Computed values

When Si substituting for Zr in an orthorhombic Hf0.5Zr0.5O2 capacitor with TiN(111) electrodes and 5.6 additional O atoms per nm² (depth 3.2 Å in the orthorhombic Hf0.5Zr0.5O2 film, measured from the electrode's outer plane at interface 2, site with 6 O nearest neighbors, 6.3×10¹³ cm⁻²) is calculated with DFT-HSE06 (remark: one site in one model; run without spin; a hybrid's energy for a metal is a doubtful reference; not checked against measurements), the ΔE_f at E_F = E_F(electrode), w.r.t. Si and hcp-Zr is 2.37 eV. When O_N in the TiN(111)/m-HfO2(001)/TiN(111) stack (electrode side of interface 1, 3.5 Å from the interface, 6 Ti neighbours, 6.3×10¹³ /cm²) is calculated with DFT-r2SCAN (remark: one site in one model; not checked against measurements), the ΔE_f at the gate-electrode Fermi level, O2 and N2 molecules as references is -1.68 eV. We ran DFT-r2SCAN on H-for-O substitution in a monoclinic HfO2(010) stack with W(110) electrodes on both sides (1.5 Å from the outermost atomic plane of the electrode at interface 1, coordinated by 1 Hf and 2 W, 9.4×10¹³ cm⁻²) (remark: one site in one model; includes another atom's leaving its site; not checked against measurements) and found that its ΔE_f at the gate-electrode Fermi level, H2 and O2 molecules as references is 3.74 eV. When an O vacancy in a stack of amorphous Al2O3 between Mo(110) electrodes with 6.2 more O per nm² (9.6 Å from the electrode's outer plane at interface 2, in the amorphous Al2O3, at a site bonded to 3 Al, 8.9×10¹³ per cm²) is calculated with DFT-HSE06 (remark: one site in one model; includes a wider rearrangement of the stack; not checked against measurements), the E_form (E_F = electrode Fermi level, μ referenced to molecular O2) is 5.89 eV, the O scavenging energy with the electrode interior taking up this site's O interstitially (negative = energy gain) is 5.20 eV and the ΔE for O transfer from this site to the nearest interface (negative = exothermic) is 1.99 eV.